Calculated properties

Tl3BeCl5 (I4/mcm, No. 140) was studied in r2SCAN+rVV10, where its electron effective mass in the ab plane equals 0.60 m₀ and its conduction-band effective mass along c equals 1.0 m₀.
Within r2SCAN+rVV10, C10H12Br2O2 (P-1, No. 2) is found to have a conduction-band effective mass 4° off the ac-plane normal of 0.72 m₀ and an electron effective mass along a direction 2° from [100] of 16 m₀.